formula	space group	functional	real permittivity ε′ at 633 nm	ε″(633 nm)
RuIrTe$_{6}$	No. 2	r²SCAN+rVV10	12	18
TaNiIrPt	I-4m2	r2SCAN	9.8	20